Computed values

crystal & symmetry & system & method & remark & result \\
\hline
gas-phase dissociative electron attachment e⁻ + BMe2(OEt) → BMe(OEt)⁻ + CH3 & - & - & r²SCAN-D4//ωB97X-D3(BJ) & not checked against measurements & 0 K thermochemical limit for the reaction 4.05 eV \\
the gas-phase reaction TiCp2Cl2 + HF → TiCp2FCl + HCl & - & - & transition-state theory on r²SCAN-D4//PBE0-D3(BJ) & not checked against measurements; the barrier from the reactants' complex may be much higher & log10 of the reaction frequency per molecule (s⁻¹) in 100 Pa of co-reactant at 200 °C -1.8; log10 of the reaction frequency per molecule (s⁻¹) in 100 Pa of co-reactant at 300 °C -1.1; log10 of the reaction frequency per molecule (s⁻¹) in 100 Pa of co-reactant at 400 °C -0.5 \\
AlHI2(ads) → AlHI(ads) + I(ads) on Al-terminated Al3Ta(110) & - & - & RPBE//rev-vdW-DF2 & - & barrier height from the adsorbed reactant to the transition state 0.55 eV; energy of the activated complex relative to the reactant in the gas phase -1.17 eV \\
InGaZnO4 (indium gallium zinc oxide) & P2/m, no. 10 & technetium dopant on a gallium site, Ga and Zn ordered in rows, charge +2, spin 1, about Cs symmetry, nucleus: Ga with 4 O at 1.85 to 1.90 Å, 3.26 Å from the atom with the most spin & HSE & the isotropic part lacks core polarization & smallest-magnitude principal value of the ⁶⁹Ga hyperfine tensor 21.1 MHz; ⁶⁹Ga principal hyperfine coupling constant (second largest in magnitude) 21.4 MHz; principal value of A(⁶⁹Ga) with the greatest magnitude 25.7 MHz \\
Si-site Zn at the symmetric tilt grain boundary with (112) boundary plane and [1-10] tilt axis in C11b MoSi2 & - & solute concentration at the boundary of 1 atom/0.82 nm² & GGA-PBEsol & not checked against measurements & segregation energy at the most stable site, relative to a substitutional site in bulk MoSi2 (negative = favorable segregation) -0.25 eV \\
amorphous Si3N4 with 4.3 NH2 and 4.3 NH per nm² & - & C atom (bonded to 2 H, C and Al; one of 3 alike) of intact adsorbed AlEt3, coverage 0.86 per nm² & r²SCAN ΔSCF on r²SCAN+rVV10 geometries & its lab check passed, but had no case like this; one small patch, and a learned potential made the glass; the surface is metastable, as it has a lower form & BE(C 1s) relative to E_vac of the surface prior to adsorption (single-line experimental calibration) 286.88 eV \\
a single Au adatom at an A step (with a square microfacet) of Al(111) & - & - & transition-state theory on r²SCAN+rVV10 & this method missed its lab check on barriers; only a scale, as the barrier is under 3 kT & terrace diffusion hop rate per path at 400 °C 1.3e+11 s⁻¹ \\
amorphous oxide of In and Ga in the atomic ratio 1:2 & - & In atom (with a share of the trapped electrons; neighbours O at 2.02, 2.08 and 2.51 Å; nearest metal In at 2.72 Å; 2.62 Å from the defect) at an O vacancy holding one H (charge -1; as H on metal; the missing O was bonded to 2 In and 2 Ga; nearest metals Ga at 1.9 Å, Ga at 2.4 Å, In at 2.5 Å, In at 2.6 Å and In at 2.7 Å) & LAK ΔSCF on r²SCAN geometries & not checked against measurements; a learned potential made the glass; metals trap two of the electrons, and in HSE06 such forms are almost never as stable as charge +1; without the cell's charged background, about 0.2 eV higher per unit of positive charge & ΔE_B(In 3d) with respect to the pristine-film In average -0.26 eV \\
dipolar dissociation (DD) channel e⁻ + BOCl → Cl⁻ + [BO]⁺ + e⁻ (gas phase) & - & - & r²SCAN-D4//ωB97X-D3(BJ) & not checked against measurements & 0 K thermochemical limit for the reaction 14.79 eV \\
surface reaction CHCH2OH* + O* ⟶ CCH2OH* + OH* on the Ru(0001) slab & - & - & harmonic transition-state theory on rev-vdW-DF2 & this method missed its lab check on barriers & log₁₀(k_1/s⁻¹), forward step, per site with θ = 1 for each adsorbed reactant, T = 200 °C -1.3; log₁₀(k_1/s⁻¹), forward step, per site with θ = 1 for each adsorbed reactant, T = 300 °C 1.3; log₁₀(k_1/s⁻¹), forward step, per site with θ = 1 for each adsorbed reactant, T = 400 °C 3.1; log10(k_rev/s⁻¹) at 300 °C, per site at unit coverages 3.1 \\
the reaction MoH2(Cp)* → MoH(Cp)* + H* on Mo(111) & - & - & rev-vdW-DF2 & this method missed its lab check & barrier height from the adsorbed reactant to the transition state 0.13 eV \\
uncovered (110) face of tungsten & - & surface W atom (bonded to 10 W, and to Al of the adsorbate; level with the adsorbate-free surface's top heavy atom; one of 3 alike) beside reacted AlEt3 (split into C2H5Al (on W) and 2 × C2H5 (on W)), adsorbate coverage of 0.88 per nm² & r²SCAN on r²SCAN+rVV10 geometries & other products may be lower & W Bader charge (ground state) -0.39 e; Q_Bader of W (final state, incl. core-hole charge) -1.00 e; range of initial-state W 4f7/2 core-level shifts among like atoms (max − min) 0.26 eV \\
Al,Nb co-doped antipolar orthorhombic Pbca HfO2 with 6.25% Al and 6.25% Nb on the cation sites & - & σ = 0, single SQS configuration, Hf28Al2Nb2O64 & r²SCAN+rVV10 & - & mean net Bader charge of Al 2.60 e; mean net Bader charge of Hf 2.73 e; mean net Bader charge of Nb 2.88 e; mean net Bader charge of O -1.36 e \\
CH2OH* dissociation into CH2* and OH* on Rh(111) & - & - & harmonic transition-state theory on rev-vdW-DF2 & this method missed its lab check on barriers & lg(k_fwd/s⁻¹) at 200 °C 3.9; lg(k_fwd/s⁻¹) at 300 °C 5.5; lg(k_fwd/s⁻¹) at 400 °C 6.7; log10(k_rev/s⁻¹) at 300 °C, per site at unit coverages 1.9 \\
the gas-phase reaction GaH2(OEt) → GaH2 + OEt & - & - & ωB97M-V//PBE0-D3(BJ) & not checked against measurements & bond dissociation enthalpy, ΔH_298 385.8 kJ/mol; reaction free energy at 298 K and 1 bar 336 kJ/mol; reaction free energy at 500 K and 1 bar 301 kJ/mol; reaction free energy at 700 K and 1 bar 267 kJ/mol \\
Si-for-Al substitution at the (10-10) 180° domain wall of wurtzite-structure AlN & - & IDB* zigzag inversion boundary, net charge +1 on the defect, defect density on the wall 1 per 93 Å², wall moving as a whole flat front & PBEsol on r²SCAN+rVV10 geometries & not checked against measurements & barrier to domain-wall motion in the defect-free reference, same wall area 2.868 eV \\
CH3CO on Ni-terminated δ-Ni2Si(100), indexed with b < a < c & - & - & r²SCAN+rVV10//rev-vdW-DF2 & the same calculation in rev-vdW-DF2 missed its lab check & formation energy w.r.t. CH4(g) + H2O(g) + H2(g) 1.78 eV \\
an isolated pair of neutral Mg and Ti atoms & - & lowest electronic state found, spin-unrestricted & scalar-relativistic LDA & unlike r2SCAN's & net number of unpaired electrons at 1.5 Å 0.00 \\
amorphous SiO2 with 4.1 OH per nm², carrying the product of O-H* + MoCp2H2 → O-MoH(C5H5)2* + H2 & - & reaction MoH(C5H5)2* + H2 → MoH2(C5H5)2* + H* (with that H on an atom that held the fragment), A = 1.45 nm², P = 10 Pa & transition-state theory on r²SCAN+rVV10 & not checked against measurements; a product has no bond to the surface, and might desorb; an approximate top, which may be no true saddle; one patch of a glass that a learned potential made; other bonds change too; the precursor's own reaction is doubtful; the slab has a lower form & log10 k_r (reverse reaction, k_r in s⁻¹) at 250 °C 1.2 \\
wurtzite-type AlN with yttrium substituted on 16.7% of the cation sites & - & (0001)-oriented film at +1% epitaxial strain, biaxial, one Al40Y8N48 special quasirandom structure, uniform switching through the hexagonal layered (h-BN-type) phase & DFT-LDA & - & P_s = ΔP/2 along the c axis 115.0 μC cm⁻² \\
the Ir adatom on fcc Ir(331) & - & ideal cut & r²SCAN & this method missed its lab check; may include the magnetism of the slab's underside; uses lower magnetic states in which it wasn't relaxed & hopping barrier along [-110] 1.13 eV; diffusion activation energy (formation + migration) along [-110] 1.95 eV; migration energy perpendicular to [-110] 1.57 eV; E_act for diffusion across [-110] (formation energy + hopping barrier) 2.38 eV \\
the gas-phase dissociation ZnFBr⁻ → ZnBr + F⁻ & - & - & ωB97M-V//ωB97X-D3(BJ) & not checked against measurements & D(0 K) 2.86 eV \\
gaseous InMe(NH2) & - & name: amido(methyl)indium & ωB97X-D3(BJ) & - & ZPE 1.611 eV; smallest harmonic wavenumber 28 cm-1; ω_max (harmonic) 3691 cm-1 \\
tellurium-doped ZrO2 in the polar Pca2_1 phase, Te on 3.12% of cation sites & - & 0 GPa, one Zr31TeO64 quasirandom supercell, lowest of the unconstrained ferroelectric switching paths found, 32 formula units & HSE06 on r²SCAN+rVV10 geometries & not checked against measurements & energy barrier for polarization reversal 45.3 meV per formula unit \\
Cu & Fm-3m & free-standing 2.27 nm thick (111) film, 11 atomic layers & r²SCAN & - & separation of atomic planes 1 and 2 from the top after relaxation 2.050 Å; separation of atomic planes 2 and 3 from the top after relaxation 2.059 Å; separation of atomic planes 3 and 4 from the top after relaxation 2.064 Å \\
pair of neutral Ti and Tc atoms in vacuum & - & lowest-energy state found, with respect to the isolated atoms & scalar-relativistic MP2 & not checked against measurements; far from CCSD(T), as second order isn't enough & V(r = 1.2 Å) 27.58 eV; V(r = 1.3 Å) 11.56 eV \\
NiAl (nickel monoaluminide) & Pm-3m, no. 221 & magnesium dopant on a nickel site, rich conditions defined by equilibrium with the elemental solids or by vacancy formation energies falling to zero, other intermetallic or compound phases disregarded & RPBE on r²SCAN geometries & not checked against measurements & Mg impurity formation energy in the Ni-rich limit, referenced to bulk Mg 2.00 eV; Mg impurity formation energy in the Al-rich limit, referenced to bulk Mg 0.96 eV \\
the reaction MoF5* → MoF4* + F* on Mo/N-terminated β-Mo2N(001) & - & - & optB88-vdW//rev-vdW-DF2 & this method puts whole depositions too far uphill & reaction energy with each species adsorbed separately -0.36 eV \\
amorphous Ga-Zn oxide (Ga:Zn = 2:1) & - & Zn atom (bonded to 4 O; 3.91 Å from the defect) at an O vacancy holding one H (charge -1; as H on metal; the missing O was bonded to 2 Ga and 1 Zn; nearest metals Ga at 1.4 Å, Zn at 1.5 Å, Ga at 2.1 Å, Zn at 3.1 Å and Ga at 3.3 Å) & r²SCAN & such values missed their lab check; a learned potential made the glass; metals trap two of the electrons, and in HSE06 such forms are almost never as stable as charge +1 & ⁶⁷Zn quadrupolar coupling constant C_Q -17.5 MHz; EFG asymmetry parameter η 0.85 \\
monoclinic hafnium dioxide & P2_1/c, no. 14 & titanium–oxygen complex (Ti_Hf–O_i), charge 0, at a 3-fold site of O, C1 symmetry, local vibrational mode: the only one, mainly a stretch of O-O & HSE06 at r²SCAN's lattice & its lab check passed, but had no case like this & harm. freq. 996 cm-1 \\
Al/Sc-terminated L12 Al3Sc(100) with a flat, clean surface & - & primitive surface unit cell & r²SCAN & not checked against measurements & fraction of electrons undergoing interband reflection 0.01 \\
polar orthorhombic (Pca21) HfO2 with In on 6.25% of the cation sites and compensating vacancies on 1.56% of the O sites & - & (001) film at 0% biaxial strain, one quasi-random Hf30In2O63 cell, single domain, axis 1 the long one and 3 along the polarization as counted from fluorite & GGA-PBEsol & not checked against measurements & elastic constant C44 85 GPa; elastic constant C55 83 GPa; elastic constant C66 118 GPa \\